DFT results

At the r²SCAN level, CaGeSeO6 (P312) shows a cell volume per atom of 11.6 Å³ per atom.